DFT results

Li3(N3)Br2 in C2/m, element: Li by PET-MAD, harmonic, on a structure that the potential relaxed and DFT didn't => minimum optical mode frequency at Γ from a machine-learning force field (MLFF, imaginary modes negative) 78 cm-1, MLIP highest zone-center phonon frequency without the non-analytical correction 2211 cm-1, lowest phonon frequency at cell-doubling wavevectors from a machine-learning potential (negative if imaginary) 49 cm-1, frequency of the most unstable phonon mode with a machine-learned interatomic potential (negative, or 0 if all modes are stable) 0 cm-1, maximum phonon frequency (machine-learning potential) 2249 cm-1, ⟨ωph⟩ (ML potential) 353 cm-1